DFT results

DFT-r2SCAN gives Ti(SO4)2 (titanium(IV) sulphate) [R3] an elastic constant (C11) of 74.7 GPa, an elastic constant (C12) of 20.9 GPa, an elastic constant (C13) of 40.4 GPa, an elastic constant (C33) of 74.9 GPa, an elastic constant (C44) of 35.9 GPa and an elastic constant (C14) of -7.6 GPa.